- amorphous Ga2O3, H atom (neighbours Ga at 1.55 Å (which has 4 O); nearest O at 2.61 and 2.65 Å) at an O vacancy holding one H (charge 0; as H on metal; the missing O was bonded to 3 Ga; nearest metals Ga at 1.7 Å, Ga at 1.9 Å, Ga at 2.5 Å, Ga at 3.3 Å and Ga at 3.3 Å): HSE06 on r2SCAN geometries (remark: a learned potential made the glass; this form is never the stable one in HSE06) s-orbital spin population in the atom's PAW sphere 0.026 electrons
- gas-phase dissociative electron attachment e⁻ + ScCl2(SMe) → ScCl2⁻ + SMe: CCSD(T)//ωB97X-D3(BJ) (remark: not checked against measurements; spin-contaminated) thermodynamic threshold (T = 0 K) 2.26 eV